Simulation summary

HSE06 predicts that Ta4Mn5NbNi2 (space group #12) has a V/N of 13.4 A^3/atom.